Within r²SCAN+rVV10, polar orthorhombic (Pca21) HfO₂ with N on 3.12% of the anion sites and H on 3.12% of the anion sites (no external stress, supercell composition Hf₃₂O₆₀N₂H₂) is found to have a crystallographic density of 10.486 g/cm³ and an effective frequency of the polar lattice vibrations of 325 cm^-1. Cu randomly substituted for Ni in nickel monosilicide [Pnma] (defect-to-lattice-site ratio 12.0:100, corresponding to 24% of the nickel positions) was studied in DFT-PBEsol (remark: a cell changed shape, which a film might not allow), where its volumetric mass density equals 6.03 g/cm³ and its relative volume difference from the pristine crystal with the same number of sites (uncertain by 0.5 percentage points or more) equals 2.3 %. Fe₂(CO)₆(Se₂) in the solid state (molecular solid crystallizing in P-1, primitive cell containing 2 formula units) was studied in rev-vdW-DF2, where its dens. equals 2.642 g/cm³ and its lowest optical phonon frequency at q = 0 equals 22 cm^-1. Within rev-vdW-DF2, solid Co(C9H21Si2)2 (C9H21Si2 has SMILES C[Si](C)(C)C=C[CH-][Si](C)(C)C) (molecular solid crystallizing in P21/c, primitive cell containing 4 formula units) is found to have a dens. of 1.124 g/cm³ and a lattice parameter (unique axis) of 10.208 Å. Within DFT-PBEsol, Ga randomly substituted for Ru in ruthenium [P6₃/mmc] (3.1 defects per 100 lattice sites) is found to have a volumetric mass density of 12.5 g/cm³ and a relative volume difference from the pristine crystal with the same number of sites (uncertain by 0.5 percentage points or more) of 0.2 %. Within r²SCAN+rVV10, the tetragonal (P42/nmc) phase of Hf₀.₇₅Zr₀.₂₅O₂ doped with Gd on 6.25% of cation sites, with 1.56% of the O sites vacant for charge compensation (fully relaxed, single Hf₂₃Zr₇Gd₂O₆₃ SQS) is found to have a crystallographic density of 9.436 g/cm³ and an effective frequency of the polar lattice vibrations of 183 cm^-1. monoclinic (P21/c) HfO₂ with La on 12.5% and Si on 6.25% of cation sites and compensating vacancies on 3.12% of O sites (fully relaxed, single Hf₂₆La₄Si₂O₆₂ SQS) was studied in r²SCAN+rVV10 (remark: a more distorted form of the stress-free monoclinic phase is lower), where its crystallographic density equals 9.127 g/cm³ and its effective frequency of the polar lattice vibrations equals 324 cm^-1. Randomly distributed N interstitials in IrAl [Pm-3m] (6.1 per 100 host lattice sites, initially placed at the site picked by a machine-learned interatomic potential) was studied in DFT-PBEsol (remark: the interstitials may not be on their most stable site; many interstitials left their starting site), where its volumetric mass density equals 13.1 g/cm³ and its relative volume difference from the pristine crystal with the same number of sites (uncertain by 0.5 percentage points or more) equals 4.6 %. Cr randomly substituted for Ti in titanium disilicide [Fddd] (defect site fraction 11.9/100 overall, 36% on Ti sites, spin-polarized with FM initial guess) was studied in DFT-PBEsol, where its volumetric mass density equals 4.50 g/cm³ and its relative volume difference from the pristine crystal with the same number of sites (uncertain by 0.5 percentage points or more) equals -5.8 %. Ru randomly substituted for Hf in hafnium nitride [Fm-3m] (defect-to-lattice-site ratio 12.0:100, corresponding to 24% of the hafnium positions) was studied in DFT-PBEsol (remark: not fully relaxed), where its volumetric mass density equals 13.0 g/cm³ and its relative volume difference from the pristine crystal with the same number of sites (uncertain by 0.5 percentage points or more) equals -1.6 %. amorphous TaB2 was studied in DFT-r2SCAN (remark: not checked against measurements; a learned potential made the glass), where its density equals 11.28 g/cm³ and its rough bulk modulus equals 250 GPa. Within rev-vdW-DF2, solid Cd2(C12H28NP2Se2)2(Me)2 (C12H28NP2Se2 has SMILES CC(C)P(=[Se])(N=P([Se-])(C(C)C)C(C)C)C(C)C) (P-1 molecular crystal with 1 formula unit in the primitive unit cell) is found to have a dens. of 1.830 g/cm³ and a lowest optical phonon frequency at q = 0 of 32 cm^-1. solid Re(C10H15)(CO)3 (C10H15 has SMILES CC1=C(C)CC(C)=C(C)[CH-]1) (molecular crystal, space group P21/c, 4 formula units per primitive cell, hypothetical packing copied from the Mn analogue) was studied in rev-vdW-DF2, where its dens. equals 2.022 g/cm³, its lattice parameter (unique axis) equals 9.224 Å and its lowest optical phonon frequency at q = 0 equals 18 cm^-1. Within rev-vdW-DF2, solid Fe(C6H6NO2)3 (C6H6NO2 has SMILES CC(=O)C(C#N)=C(C)[O-]) (molecular crystal, space group P21/c, 8 formula units per primitive cell) is found to have a dens. of 1.493 g/cm³ and a lattice parameter (unique axis) of 12.829 Å. Within r²SCAN+rVV10, tetragonal P42/nmc Hf₀.₅Zr₀.₅O₂ co-doped with Y on 3.12% of cation sites and F on 1.56% of anion sites (fully relaxed, single Zr₁₆Hf₁₅YO₆₃F SQS) is found to have a crystallographic density of 8.144 g/cm³ and an effective frequency of the polar lattice vibrations of 172 cm^-1. solid Ga2(NHtBu)2(NMe2)4 (molecular crystal, space group P21/c, Z = 2 in the primitive cell, hypothetical structure based on the Al analogue) was studied in rev-vdW-DF2, where its dens. equals 1.363 g/cm³ and its lattice parameter (unique axis) equals 15.581 Å. solid Hf(C6H6NO)2(OiPr)2 (C6H6NO has SMILES Cc1cccc([O-])n1) (molecular crystal, space group P21/c, 8 formula units per primitive cell, hypothetical packing copied from the Ti analogue) was studied in rev-vdW-DF2, where its dens. equals 1.681 g/cm³ and its lattice parameter (unique axis) equals 13.371 Å. solid La(C12H24N3)3 (C12H24N3 has SMILES CC(C)N=C([N-]C(C)C)N1CCCCC1) (molecular crystal, space group P-1, 2 formula units per primitive cell, hypothetical packing copied from the Ce analogue) was studied in rev-vdW-DF2, where its dens. equals 1.236 g/cm³. Within r²SCAN+rVV10, polar orthorhombic (Pca21) Hf0.75Zr0.25O2 with Al on 6.25% of the cation sites and compensating vacancies on 1.56% of the O sites (stress-free, one quasi-random Hf23Zr7Al2O63 cell) is found to have a crystallographic density of 9.121 g/cm³ and an effective frequency of the polar lattice vibrations of 291 cm^-1. Zn randomly substituted for Ta in tantalum [Im-3m] (3.0 defects per 100 lattice sites) was studied in DFT-PBEsol, where its volumetric mass density equals 16.9 g/cm³ and its relative volume difference from the pristine crystal with the same number of sites (uncertain by 0.5 percentage points or more) equals -0.6 %. amorphous Ti₇₂W₁₈N₁₀ (a-Ti₇₂W₁₈N₁₀) (melt-quench model) was studied in DFT-PBEsol (remark: a learned potential made the glass), where its mass-to-volume ratio m/V equals 7.47 g/cm³. ZrO₂:Sc (12.5 cat%) in the monoclinic P21/c phase with compensating V_O on 3.12% of sites (epitaxially strained to the (001) plane of the polar phase at +2% biaxial strain, in its own lowest-energy orientation, single Zr₂₈Sc₄O₆₂ SQS) was studied in r²SCAN+rVV10, where its crystallographic density equals 5.512 g/cm³ and its effective frequency of the polar lattice vibrations equals 350 cm^-1. Within r²SCAN+rVV10, tetragonal (P42/nmc) ZrO2 with Ca on 6.25% of the cation sites and Nb on 12.5% of the cation sites (stress-free, one quasi-random Zr26Nb4Ca2O64 cell) is found to have a crystallographic density of 5.893 g/cm³. Within DFT-PBEsol, Cu randomly substituted for Co in cobalt disilicide [Fm-3m] (defect-to-lattice-site ratio 12.1:100, corresponding to 36% of the cobalt positions) is found to have a volumetric mass density of 4.97 g/cm³ and a relative volume difference from the pristine crystal with the same number of sites (uncertain by 0.5 percentage points or more) of 3.9 %.